{"formula": "Ir(111) (clean)", "case": "band of the symmetric C-H stretch of CH2 bonded to C and Zn (one mode per cell) at the reacting site after the step ZnEt2 → ZnEt* + Et*, 1.0 nm² cell", "xc": "PBEsol", "remark": "such values missed their lab check in r2SCAN+rVV10; the product may have lower forms", "harmonic wavenumber [cm-1]": 2953}
{"formula": "B1 MgO", "case": "N-on-O substitution, charge +1, 2 unpaired electrons", "xc": "PBEsol (partly with r²SCAN force constants) + T-matrix", "remark": "not checked against measurements; the defect's scattering is probably a little low; a charged defect's resonance can depend on the cell's size; leaves out scattering by the defect's spin or reorientation; sensitive to a small gap between the defect's levels", "lowest resonant phonon-scattering frequency (sharp or broad, from the scattering phase shifts) [THz]": 3.4}
{"formula": "elementary step SiHCl3* → SiHCl2* + Cl* on the Cl-precovered (8.7 per nm²) Si-terminated NiSi2(111) surface", "case": "1.15 nm² cell", "xc": "RPBE//rev-vdW-DF2", "remark": "the barrier may be too high, as the path starts above the reactants' lowest state; the surface itself rearranges; the layer rearranges into a higher form than its reference, and a lower one may exist; it binds differently on the clean surface", "energy of the transition state less that on the clean surface, both relative to the gas [eV]": 3.45}
{"formula": "alpha-Al2O3", "sg": "R-3c", "case": "Hf–Mg defect pair (Hf_Al–Mg_Al), charge -1, spin 1/2, about C3 symmetry, nucleus: Hf with 6 O at 2.05 to 2.14 Å, part of the defect and with the most spin", "xc": "HSE06", "remark": "hardly checked against measurements for such a metal; the orbital term is left out, and may be large; the isotropic part lacks core polarization", "isotropic ¹⁷⁷Hf hyperfine coupling a [MHz]": 55.1, "axial ¹⁷⁷Hf hyperfine coupling b (A∥ = a + 2b) [MHz]": 16.8}